Calculated properties

[r²SCAN+U] monoclinic AlVO4 in C2/m, No. 12, element: O: energy of a vacancy of O in a face = 3.14 eV
[DFT-r2SCAN] ZnRh2O4 in Fd-3m, element: O, face: (1 0 0): energy of a vacancy of O in a face = 1.78 eV
[r²SCAN+U] monoclinic NiTeO4 in P21/c, No. 14: energy of a vacancy of O in a face = 1.04 eV
[DFT-r2SCAN] monoclinic ScGaO3 in C2/m, No. 12, element: O: energy of a vacancy of O in a face = 5.14 eV
[DFT-r2SCAN] orthorhombic InVO4 in Cmcm, No. 63: energy of a vacancy of O in a face = 3.36 eV
[r²SCAN+U] cubic Mg3NiO4 in Pm-3m, No. 221: energy of a vacancy of O in a face = 5.70 eV
[r²SCAN+U] orthorhombic SrV3O7 in Pmmn, No. 59: energy of a vacancy of O in a face = 5.16 eV
[r²SCAN+U] Ti2VO5 in C2/c: energy of a vacancy of O in a face = 4.08 eV
[r²SCAN+U] Ga4V2O9 in P-3c1, element: O, face: (0 1 2): energy of a vacancy of O in a face = 4.14 eV
[DFT-r2SCAN] tetragonal Mg2CdZnO4 in I-42m, No. 121: energy of a vacancy of O in a face = 3.21 eV
[r²SCAN+U] tetragonal SrVO3 in P4/mbm, No. 127: energy of a vacancy of O in a face = 3.90 eV
[r²SCAN+U] perovskite YVO3 in Pnma, No. 62: energy of a vacancy of O in a face = 5.16 eV